Calculations on In on Si's site near the interface of amorphous SiO2 on amorphous InGaZnO4 (model 2) (3.0 Å into the amorphous SiO2 from interface 1, at a site bonded to 4 O) with HSE06 (remark: one site in one model; involves a charge at which the stack's own anions bond to each other; this method missed its lab check) yield a trap energy ET − EV for the +1/-1 transition, with respect to the a-InGaZnO4 valence band of 0.93 eV, a thermodynamic transition level (+1/-1), energy below the conduction band minimum of amorphous InGaZnO4 of 1.70 eV, a trap energy ET − EV for the +1/-1 transition, with respect to the a-SiO2 valence band of 2.24 eV and a thermodynamic transition level (+1/-1), energy below the conduction band minimum of amorphous SiO2 of 5.24 eV.